compound  symmetry  system  method  result
(10-10)-oriented NiAs-type titanium(II) sulfide surface  -  slab thickness = 11.0 Å  DFT (LDA)  E_surf 1.47 J m⁻²
In5GaAs5Sb  P3m1, No. 156  -  DFT (PBEsol)  calculated energy gap between occupied and unoccupied states 0.000 eV